Task: estimate the LAK on r2SCAN geometries result for a Ga atom (neighbours O at 1.83, 1.84, 1.86 and 1.86 Å; nearest metal Ga at 2.93 Å; 4.06 Å from the defect) at an O vacancy (charge +1; the missing O was bonded to 3 Ga; nearest metals Ga at 1.9 Å, Ga at 2.4 Å, Ga at 3.0 Å, Ga at 3.2 Å and Ga at 3.7 Å) in amorphous Ga$_2$O$_3$ (a-Ga$_2$O$_3$) (remark: not checked against measurements; a learned potential made the glass; the isotropic part lacks core polarization; this form is never the stable one in HSE06).
Answer: ⁶⁹Ga isotropic HFC constant 41.8 MHz, principal hyperfine parameter A$_{ii}$(⁶⁹Ga), smallest by absolute value 38.9 MHz, principal ⁶⁹Ga HFCC (middle in magnitude) 39.7 MHz and gallium-69 principal hyperfine parameter A of largest magnitude 46.7 MHz